{"formula": "(Ca, Sn)-codoped w-AlN with Ca on 25% and Sn on 25% of cation sites", "case": "no applied stress, one SQS realization with cell contents Al24Ca12Sn12N48, uniformly poled (one domain)", "xc": "r2SCAN", "remark": "not checked against measurements", "piezoelectric coefficient e33 [C/m2]": 1.54, "piezoelectric coefficient e31 [C/m2]": -0.60, "piezoelectric coefficient e15 [C/m2]": -0.36, "e31,f [C/m2]": -1.29}